With rev-vdW-DF2, we obtain for the band of the bend of NH bonded to Mo and Si (the higher in wavenumber of 2 such; one mode per cell) at the reacting site after the step N-H* + MoO2Cl2 → N-MoO2Cl* + HCl on dimerized Si(100)-(2×1) slab with one Si–NH2 and one Si–H bond per dimer (all Si–NH2 on the same side of the row) (1.2 nm² surface cell) (remark: not checked against measurements; the product may have lower forms) an infrared intensity per cell for polarization perpendicular to the surface of 16 km/mol. With GGA-PBEsol, we obtain for the band of the bend of OH bonded to Si (mixed with the Si-O stretch of OH bonded to Si; motion of the slab's own bonds; the 4th highest in wavenumber of 4 such; one mode per cell) at the reacting site before the step O-H* + Hf(NEtMe)4 → O-Hf(NEtMe)3* + HNEtMe on amorphous SiO2 surface model (OH coverage = 4.1 nm⁻²) (1.5 nm² surface cell) (remark: not checked against measurements; one small patch, and a learned potential made the glass; less sure, as it couples to atoms that were held; rough, from few k-points) a sum of the two in-plane components of the infrared intensity per cell of 360 km/mol.